DFT results

- (001) BaLa₂Al₂Si₂ surface (No. 71): PET-MAD, on a structure that it relaxed and DFT didn't nitrogen adatom adsorption energy Ead predicted by an ML potential on its own relaxed structure -1.74 eV